Computed values

At the r²SCAN level, Mg diffusion along the coincidence interface of Cu(111) with bcc Ta(110) (matched at 14:10 surface cells, rotated by 10.2°, Ta strained by 3.1% and -2.7%) (remark: this method missed its lab check; an idealized interface) shows a migration energy of the Mg–vacancy pair on Cu sites along [-101] of 1.27 eV and a migration energy of the Mg–vacancy pair on Cu sites along [1-21] of 1.27 eV.